Computed values

* Ag₂B [Immm]: HSE06 hybrid DFT DOS near EF (about ±0.4 eV) 0.359 states/eV per atom, frequency of the highest optical mode at Γ in the computed cell 286.5 cm^-1
* Hf₂MnRh [P4/mmm]: r2SCAN meta-GGA length of lattice vector a 3.191 angstrom, c-axis length 6.391 angstrom, ρ 13.13 g/cm^3, average nearest-neighbor distance ⟨dNN⟩ 2.744 angstrom, minimum first-shell distance around Mn 2.722 angstrom, longest Mn–X distance (X = first-shell neighbor) 2.722 angstrom
* Cs₂Ag₃H₅ [C2/m]: r2SCAN+D4 (remark: doubtful: it includes the strain energy of another functional's geometry) formation energy -0.01 eV atom⁻¹
* ZrTaNb₂N₄ [Pmm2]: HSE06 hybrid DFT calculated band gap Eg 0.00 eV